First-principles data

Crystal  System  Method  Remark  Slab LUMO energy vs. vacuum after reaction, with any gas-phase product removed [eV]
Si(111), with one Cl on each top Si atom  etch step (*Si)3SiCl + MeOH(g) → (*Si)3Si(OCH3) + HCl(g) (MeOH replacing Cl), 1.15 nm² cell  HSE06-D3(BJ)//r2SCAN+rVV10  its k-points omit Γ, so the gap may be too wide  -4.32